First-principles data

Q: What does rVV10 give for OsIrTe₄ (P2/m)?
A: The lowest optical phonon at the zone centre (negative if imaginary) is -54.52 cm⁻¹.

Task: estimate the DFT-PBE result for KAsF₆ (R3̄).
Answer: lowest optical phonon at the zone centre (negative if imaginary) 48.66 cm⁻¹, mean electronic relative permittivity 1.813, long-wavelength refractive index (mean over directions) 1.347 and birefringence (extraordinary less ordinary index) 0.004

Task: estimate the DFT-PBE result for cubic SnHfO₃.
Answer: lowest optical phonon at the zone centre (negative if imaginary) -155.6 cm⁻¹

Task: estimate the DFT-PBEsol result for ScBiO₃ (R3c).
Answer: lowest optical phonon at the zone centre (negative if imaginary) 80.22 cm⁻¹

Q: What does PET-OMAD-S (machine-learned potential) give for tetragonal SrC₂ (I4/mmm) (+1.5% uniaxial strain along [110])?
A: The lowest optical phonon at the zone centre (negative if imaginary) is 162.6 cm⁻¹.

Task: estimate the PET-OMAD-S (machine-learned potential) result for LiBe₂CdGe (P4/nmm).
Answer: lowest optical phonon at the zone centre (negative if imaginary) 58.48 cm⁻¹

Task: estimate the PET-OMat-S (machine-learned potential) result for Co₂Ni₂Cu (R3m).
Answer: lowest optical phonon at the zone centre (negative if imaginary) 81.65 cm⁻¹

Task: estimate the PET-MAD-S 1.6 (machine-learned potential) result for Cd2ZnTe3 (Imm2).
Answer: lowest optical phonon at the zone centre (negative if imaginary) 36.86 cm⁻¹

Q: What does PET-OMat-S (machine-learned potential) give for RuRhAl₂ (P4/mmm)?
A: The lowest optical phonon at the zone centre (negative if imaginary) is 136.7 cm⁻¹.

As measured, unstrained AlAs (sphalerite, F-43m) has a refractive index of 3.2 (at 540 nm). As measured, unstrained AlAs (zincblende, F-43m) has an electronic permittivity of 8.16.
Task: estimate the DFT-PBE result for zinc-blende AlAs (F-43m) (-4.5% biaxial strain in the (001) plane, other dimensions held).
Answer: lowest optical phonon at the zone centre (negative if imaginary) 380.5 cm⁻¹, mean electronic relative permittivity 9.111, long-wavelength refractive index (mean over directions) 3.018 and birefringence (extraordinary less ordinary index) 0.046

Task: estimate the DFT-r2SCAN result for a sheet of PtSSe.
Answer: lowest optical phonon at the zone centre (negative if imaginary) 208.6 cm⁻¹

Task: estimate the DFT-PBEsol result for Mn₂SSe (R3̄m).
Answer: lowest optical phonon at the zone centre (negative if imaginary) 92.18 cm⁻¹

Q: What does DFT-PBEsol give for ZnBe2N2 (P-3m1)?
A: The lowest optical phonon at the zone centre (negative if imaginary) is 118.5 cm⁻¹, the mean electronic relative permittivity is 6.033, the long-wavelength refractive index (mean over directions) is 2.456 and the birefringence (extraordinary less ordinary index) is 0.248.

Q: What does DFT-r2SCAN give for SrHfSb₂Te₂ (P4mm)?
A: The lowest optical phonon at the zone centre (negative if imaginary) is 47.00 cm⁻¹.

Q: What does CHGNet 0.3.0+D3(BJ) (machine-learned potential) give for rutile SnO₂ (+0.75% uniaxial strain along [001])?
A: The lowest optical phonon at the zone centre (negative if imaginary) is 83.97 cm⁻¹.

Q: What does optB88-vdW give for 1T-SnSe2 (P-3m1)?
A: The lowest optical phonon at the zone centre (negative if imaginary) is 115.2 cm⁻¹.